Calculated properties

Si, O_i–V_Si, total magnetic moment 1 μB for q = +1 and 0 μB for q = 0 by DD-r2SCAN (remark: a lower electronic state was found; such barriers missed their lab check, and real ones can be far lower) → ΔE_b for hole capture, q = 0 (classical, from potential energy curves along the configuration coordinate) 0.08 eV
gaseous bis(tert-butylamino)silane (SiH2(NHtBu)2), C atom (bonded to 3 H and C; one of 6 alike), isolated molecule by r2SCAN on r2SCAN+rVV10 geometries → ground-state q_Bader(C) -0.02 e, Bader charge on core-ionised C, counting the hole's positive charge -1.08 e, range of initial-state C 1s core-level shifts among like atoms (max − min) 0.13 eV
Li + V system (two neutral atoms in free space), lowest potential curve found, separated-atom asymptote set to zero by scalar-relativistic Hartree-Fock (remark: not checked against measurements) → pair potential V(r) at r = 0.07 Å 8786.6 eV, pair potential V(r) at r = 0.1 Å 5203.9 eV, pair potential V(r) at r = 0.125 Å 3673.2 eV, pair potential V(r) at r = 0.15 Å 2728.4 eV, pair potential V(r) at r = 0.2 Å 1644.9 eV, pair potential V(r) at r = 0.25 Å 1052.8 eV
gaseous Ir(MeCp)2, name: bis(methylcyclopentadienyl)iridium by binary-encounter-Bethe (BEB) theory on Hartree-Fock orbitals with an ωB97M-V threshold (remark: not checked against measurements; Hartree-Fock's electronic state may differ from DFT's) → maximum total ionisation cross section by electron impact 34.1 Å², electron ionization (EI) cross-section peak energy 72 eV
IrAl (space group Pm-3m), freestanding 1.53-nm-diameter nanowire oriented along the [110] direction, 58 atoms per unit cell, composition Al29Ir29 by PBEsol on rescaled r2SCAN geometries (remark: not checked against measurements) → per-atom excess energy E_exc vs. bulk (0 K) 0.613 eV per atom, energy relative to bulk, normalised to the nominal surface area (T = 0 K) 2.81 J/m^2
N on O's site in amorphous InGaZnO4, at an O site originally bonded to Ga at 1.85 Å, Ga at 1.86 Å, Zn at 2.11 Å by HSE06 (relaxed in HSE06) (remark: a learned potential made the glass; not checked against measurements, and a related check on crystals missed; the RPA puts such levels lower in energy; one site in one model; includes a lasting rearrangement of the glass) → charge-state transition level (+1/-1) under the CBM 0.78 eV
gas-phase reaction BiBr2 → BiBr + Br by a collision-limit estimate on ωB97M-V//PBE0-D3(BJ) (remark: not checked against measurements; spin-orbit coupling is treated only roughly) → upper bound on log10(k∞/s⁻¹) at 200 °C -7.2, upper bound on log10(k∞/s⁻¹) at 300 °C -3.3, upper bound on log10(k∞/s⁻¹) at 400 °C -0.6
methyl-terminated OSG (SiCOH) with Me/Si ≈ 0.67 (Si27C18O45H54 cell), one NH3 molecule, bottleneck geometry for a single cell: centre to nearest atom of the empty glass 1.9 Å, shortest guest–glass separation H···H 2.11 Å by transition-state theory on r2SCAN+rVV10 (remark: not checked against measurements; the glass is a bond-switching model; what the saddle joins is unconfirmed; the barrier is only a lower bound for its path; a lower path may be missing; uncertain by an order of magnitude or more; a real film may be far more permeable) → common logarithm of that cell's permeation coefficient in mol/(m s Pa) for a dilute gas at 25 °C -15.2, common logarithm of that cell's permeation coefficient in mol/(m s Pa) for a dilute gas at 200 °C -15.1, common logarithm of that cell's permeation coefficient in mol/(m s Pa) for a dilute gas at 400 °C -15.0
freestanding β-phase ZrNCl monolayer with one Zr atom replaced by Cl by r2SCAN+rVV10 (remark: the same atoms are lower as another defect; such values missed their lab check) → charge-state transition level (+1/0) referenced to the VBM 0.35 eV, charge-state transition level (+1/0) under the CBM 1.84 eV, CTL (+1/0) w.r.t. vacuum -6.60 eV, charge-state transition level (0/-1) referenced to the VBM 0.69 eV, charge-state transition level (0/-1) under the CBM 1.51 eV, CTL (0/-1) w.r.t. vacuum -6.26 eV
amorphous In-Zn oxide (In:Zn = 1:1), O atom (bonded to 3 In and 1 Zn; 2.85 Å from the defect) at interstitial H (charge -1; as H on metal; nearest metals In at 1.7 Å, In at 1.9 Å, In at 2.7 Å, In at 2.8 Å and In at 3.4 Å) by HSE06 on r2SCAN geometries (remark: such values missed their lab check; a learned potential made the glass; usually not the lowest form at this charge; the sign means little, as η is near 1) → ¹⁷O quadrupolar coupling constant C_Q -2.74 MHz
gas-phase dissociative electron attachment e⁻ + Pd(allyl)(NH2) → Pd(allyl)⁻ (rearranged) + NH2 by B2GP-PLYP-D3(BJ)//ωB97X-D3(BJ) (remark: not checked against measurements) → thermodynamic threshold (T = 0 K) 1.99 eV
gas-phase dissociative electron attachment e⁻ + GaHEt2 → GaHEt⁻ + C2H5 by r2SCAN-D4//ωB97X-D3(BJ) (remark: not checked against measurements) → thermodynamic threshold (T = 0 K) 1.73 eV